First-principles data

vdW-DF2 gives La₄Ga₂SiGe₅ in C2, #5 (remark: doubtful: it includes the strain energy of another functional's geometry) an E_mix (ref. La₂GaSi₃ and La₂GaGe₃, both Imm2) of 3.531 meV/atom.